Calculated properties

## Cl on O's site in amorphous In-Ga oxide (In:Ga = 1:5)
DD-PBE0 results
remark: a learned potential made the glass; not checked against measurements; the sites that gave a value needn't be typical
standard deviation over sites of the reaction energy for filling the O vacancy from ½Cl2 (charge +2 when empty, +1 when filled, Fermi level at the CBM): 0.73 eV